- tetragonal Zr$_2$Pt$_2$GaBi (I$\bar{4}$2d), self-localized hole: DFT (r2SCAN) (remark: no self-trapped carrier was found) trapping energy 0.00 eV
- orthorhombic C$_6$H$_7$N$_3$O$_3$ (P2$_1$2$_1$2$_1$), electron trapped by its own lattice distortion: r²SCAN+rVV10 trapping energy 1.36 eV, level below conduction band 2.75 eV, distortion energy 1.39 eV, hopping barrier 0.68 eV
- trirutile zinc tantalate, self-localized hole: DFT (r2SCAN) trapping energy 0.40 eV, level above valence band 1.66 eV, distortion energy 1.26 eV, hopping barrier 0.14 eV
- Sr4Se3S (P4/mmm), self-trapped electron: r²SCAN+rVV10 (remark: no self-trapped carrier was found) trapping energy 0.00 eV
- monoclinic In$_2$Ti$_2$O$_7$ (C2/m), electron trapped by its own lattice distortion: DFT (r2SCAN) trapping energy 0.29 eV, level below conduction band 0.94 eV, distortion energy 0.65 eV, hopping barrier 0.11 eV
- rhombohedral CaGa$_2$As$_2$ (R$\bar{3}$m), self-localized hole: DFT (r2SCAN) (remark: no self-trapped carrier was found) trapping energy 0.00 eV
- monoclinic Ca$_9$CdO$_{10}$ (C2/m), self-localized hole: DFT (r2SCAN) trapping energy 0.51 eV, level above valence band 1.24 eV, distortion energy 0.73 eV
- Sc3GaTe6 (Cmc21), self-trapped hole: r²SCAN+rVV10 (remark: no self-trapped carrier was found) trapping energy 0.00 eV
- monoclinic BaGa$_2$Si$_2$O$_8$ (C2/c), self-localized hole: DFT (r2SCAN) trapping energy 1.00 eV, level above valence band 2.69 eV, distortion energy 1.69 eV
- Cu2Al2SeS3 (C2), self-trapped electron: DFT (r2SCAN) (remark: no self-trapped carrier was found) trapping energy 0.00 eV
- tetragonal strontium disulfide (I4/mcm), self-localized hole: DFT (r2SCAN) (remark: no self-trapped carrier was found) trapping energy 0.00 eV
- cubic Fe$_2$TiSi (Fm$\bar{3}$m), self-localized hole: DFT (r2SCAN) (remark: no self-trapped carrier was found) trapping energy 0.00 eV
- monoclinic RbTaO3 (C2/m), self-trapped hole: DFT (r2SCAN) trapping energy 0.85 eV, level above valence band 2.12 eV, distortion energy 1.27 eV, hopping barrier 0.43 eV
- orthorhombic Mg$_5$(BO$_3$)$_3$F (Pnma), electron trapped by its own lattice distortion: DFT (r2SCAN) trapping energy 0.73 eV, level below conduction band 3.52 eV, distortion energy 2.79 eV, hopping barrier 0.73 eV
- triclinic C$_{18}$H$_{12}$Lu$_2$O$_{14}$ (P$\bar{1}$), electron trapped by its own lattice distortion: r²SCAN+rVV10 (remark: the carrier may be free) trapping energy 0.57 eV, level below conduction band 1.29 eV, distortion energy 0.72 eV
- tetragonal MgInAlTe$_4$ (I$\bar{4}$), electron trapped by its own lattice distortion: r²SCAN+rVV10 (remark: no self-trapped carrier was found) trapping energy 0.00 eV
- orthorhombic perovskite LaTmO$_3$, self-localized hole: DFT (r2SCAN) trapping energy 0.45 eV, level above valence band 1.41 eV, distortion energy 0.96 eV, hopping barrier 0.14 eV
- monoclinic LaV$_3$O$_9$ (P2$_1$/m), electron trapped by its own lattice distortion: DFT (r2SCAN) trapping energy 0.50 eV, level below conduction band 1.34 eV, distortion energy 0.84 eV, hopping barrier 0.18 eV
- cubic BZO (Pm$\bar{3}$m), electron trapped by its own lattice distortion: DFT (r2SCAN) (remark: no self-trapped carrier was found) trapping energy 0.00 eV
- half-Heusler DyPtSb, self-localized hole: DFT (r2SCAN) (remark: no self-trapped carrier was found) trapping energy 0.00 eV
- orthorhombic Al$_4$SnO$_7$ (Pmn2$_1$), electron trapped by its own lattice distortion: DFT (r2SCAN) trapping energy 0.46 eV, level below conduction band 1.97 eV, distortion energy 1.51 eV, hopping barrier 0.46 eV
- CdZnSe2 (Cm), self-trapped hole: r²SCAN+rVV10 (remark: no self-trapped carrier was found) trapping energy 0.00 eV
- monoclinic silver selenite (P2$_1$/c), electron trapped by its own lattice distortion: DFT (r2SCAN) (remark: no self-trapped carrier was found) trapping energy 0.00 eV
- Li8Ta2O9 (P-1), self-trapped hole: DFT (r2SCAN) trapping energy 0.93 eV, level above valence band 2.57 eV, distortion energy 1.64 eV